| Formula | Space group | System | Method | Ionization energy [eV] |
|---|---|---|---|---|
| NaSb | P21/c | (001) facet, film thickness 5.5 Å | PBEsol | 3.67 |